DFT results

HSE run on near-interface N vacancy in SiO₂/GaN(1-100), 6.2 Å deep in GaN, measured from interface 2, 4-fold coordinated by Ga (remark: one site in one model; this method missed its lab check) finished: trap energy E_T − E_v in GaN band-edge reference, vertical transition 0 → -1 = 3.91 eV, lattice relaxation energy following the vertical 0 → -1 transition = 0.76 eV, trap energy E_T − E_v in GaN band-edge reference, vertical transition -1 → 0 = 2.38 eV, lattice relaxation energy following the vertical -1 → 0 transition = 0.77 eV, ΔQ = (Σ m_i ΔR_i²)^½ between charge states 0 and -1 = 3.2 amu^½ Å
HSE run on near-interface N vacancy in Al₂O₃/GaN(0001), 1.5 Å inside GaN from its Ga-polar (0001) interface with Al₂O₃ (interface 1), bonded to 4 Ga (remark: one site in one model; one charge is only metastable; not converged with the cell's size; this method missed its lab check; includes rebonding) finished: trap energy E_T − E_v in GaN band-edge reference, vertical transition -2 → -1 = 3.31 eV, lattice relaxation energy following the vertical -2 → -1 transition = 0.81 eV, ΔQ = (Σ m_i ΔR_i²)^½ between charge states -1 and -2 = 6.8 amu^½ Å